With r2SCAN + T-matrix and Boltzmann transport, we obtain for niobium substituting for carbon in 4H-carborundum (space group P63mc, hexagonal) (off-center Nb_C at the k site of the 4H polytype, +2 charge state with 1 unpaired electron, without free-carrier scattering, isotropic average) (remark: this method missed its lab check on dopants that give free carriers; the defect's scattering is probably a little low; leaves out scattering by the defect's spin or reorientation) a threshold defect concentration (10% decrease in lattice thermal conductivity κ_lat, 300 K) of 1.4e+18 cm⁻³ and a threshold defect concentration (50% decrease in lattice thermal conductivity κ_lat, 300 K) of 2.8e+19 cm⁻³.